At the r2SCAN level, Zr5As3S (P63/mcm) shows a ħω_p (intraband, unscreened) of 3.19 eV, a smallest principal Drude plasma energy ħω_p of 2.67 eV, an energy of the lowest-lying plasmon of 19.22 eV, a plasmonic figure of merit −ε′/ε″ at 633 nm of 0.35, a solar energy absorption of an opaque layer of 41 % and a T_lum (film thickness 10 nm) of 25 %.
At the r2SCAN level, Y2HfAg (#123) shows a ħω_p (intraband, unscreened) of 3.64 eV, a smallest principal Drude plasma energy ħω_p of 3.14 eV, an energy of the lowest-lying plasmon of 12.15 eV, a plasmonic figure of merit −ε′/ε″ at 633 nm of 0.44, a solar energy absorption of an opaque layer of 40 % and a T_lum (film thickness 10 nm) of 30 %.